First-principles data

According to r²SCAN+D3(BJ), trigonal Zr2SnS2Se4 (#156) has an average electron effective mass of 0.47 m₀.